1. Ta2NbVN4 (space group P-6m2), Fe substituting for V, 1 in 4: DFT-PBEsol energy of substitution 3.0 eV
2. chalcopyrite ZnSnAs2, Rh atom occupying a Zn lattice site (RhZn), 1 out of 8: DFT-PBEsol (remark: doubtful) energy of substitution 0.8 eV
3. Cu3SbS4 (space group #31), Na atom occupying a Sb lattice site (NaSb), 1 out of 4: DFT-PBEsol energy of substitution -0.3 eV
4. Ba2LuIrO6 (space group #225), Pt atom occupying an Ir lattice site (PtIr), 1 out of 4: DFT-r2SCAN energy of substitution 0.6 eV
5. Ba2CaMoO6 (space group #12), F atom occupying an O lattice site (FO) (4-fold site), 1 out of 18: r2SCAN+D3(BJ)-ATM energy of substitution -0.9 eV
6. Ga2AlNP2 (space group #8), Zn atom occupying a Ga lattice site (ZnGa) (site 1 of 4), 1 out of 12: PET-MAD-S 1.6 (machine-learned potential) energy of substitution 0.3 eV
7. Sc2SbBi (space group P63/mmc), Cd substituting for Sc, 1 in 16: r2SCAN+SOC energy of substitution 2.6 eV
8. AuIn3SnSb (space group #25), Ge atom occupying a Sn lattice site (GeSn), 1 out of 4: DFT-r2SCAN energy of substitution 0.2 eV
9. hexagonal Mn3Ge (space group #194), W atom occupying a Ge lattice site (WGe), 1 out of 6: r2SCAN+rVV10 energy of substitution 1.5 eV
10. orthorhombic CoSe2, Al atom occupying a Co lattice site (AlCo), 1 out of 8: DFT-PBEsol energy of substitution -0.1 eV
11. Mg3Nb6O11 (space group #164), W atom occupying a Nb lattice site (WNb), 1 out of 12: DFT-r2SCAN energy of substitution 1.8 eV
12. MgCdZn2O4 (space group I-4), N substituting for O, 1 in 16: SevenNet-l3i5 (machine-learned potential) energy of substitution 4.4 eV
13. Sr2Au5Al5 (space group #47), Hg atom occupying an Al lattice site (HgAl) (next to 3 Al and 5 Au), 1 out of 10: TPSS (remark: doubtful: it includes the strain energy of another functional's geometry) energy of substitution 0.6 eV
14. Mg4Ag3Ga (space group #123), In atom occupying a Mg lattice site (InMg) (8-fold site), 1 out of 16: PET-OMAD-S (machine-learned potential) energy of substitution 0.3 eV
15. K2BeO2 (space group P21/c), Cl substituting for O (next to 1 Be), 1 in 16: DFT-HSE06 (remark: doubtful: it includes the strain energy of another functional's geometry) energy of substitution 3.0 eV
16. rhombohedral MoS2, Rh atom occupying a Mo lattice site (RhMo), 1 out of 16: PET-OMat-S+D3(BJ) (machine-learned potential) energy of substitution 3.2 eV
17. Ca2ScMoO6 (space group C2/m), Ta substituting for Mo, 1 in 4: DFT-PBEsol energy of substitution -3.6 eV
18. AlB2-type ScB2, Ga atom occupying a B lattice site (GaB), 1 out of 16: DFT-PBEsol energy of substitution 2.4 eV
19. Pb7Se5Te2 (space group #12), In atom occupying a Pb lattice site (InPb) (site 1 of 4), 1 out of 21: DFT (LDA) (remark: doubtful: it includes the strain energy of another functional's geometry) energy of substitution 0.4 eV
20. chalcopyrite AgInSe2 (space group #122), Re atom occupying an Ag lattice site (ReAg), 1 out of 10: DFT-PBEsol (remark: doubtful) energy of substitution 3.6 eV
21. Hf2SnS3Se3 (space group #156), Al atom occupying a Sn lattice site (AlSn), 1 out of 4: r2SCAN+D3(BJ) energy of substitution -0.6 eV
22. Ag3Te (space group #221), Pb atom occupying an Ag lattice site (PbAg), 1 out of 24: DFT-PBEsol (remark: doubtful) energy of substitution 0.5 eV
23. Ag2TeSe4 (space group #55), As atom occupying a Se lattice site (AsSe) (2-fold site), 1 out of 16: SevenNet-0 (machine-learned potential) (remark: doubtful: it relaxed to a cell whose proportions differ from the given one's by over 8%) energy of substitution 0.0 eV
24. 1T-TiTe2 (space group #164), Co atom occupying a Ti lattice site (CoTi), 1 out of 9: optB88-vdW (remark: doubtful: it includes the strain energy of another functional's geometry) energy of substitution 2.2 eV